DFT results

Sc2CuRh3Si4 (space group C222) by LAK (remark: doubtful: it includes the strain energy of another functional's geometry) => energy of mixing from ScRh2Si2 and ScCu2Si2 in the I4/mmm structure 20.23 meV/atom